a free-standing (101) film of 6 cation layers cut from anatase (I41/amd) TiO2, 2×1 cell, bare, doped with 1 Ca for Ti and 1 O vacancy per 39 Å² cell, dopants in the second cation layer by r2SCAN+rVV10 (remark: this method missed its lab check) → segregation energy from the film's middle (negative if favorable) -0.062 eV per Ca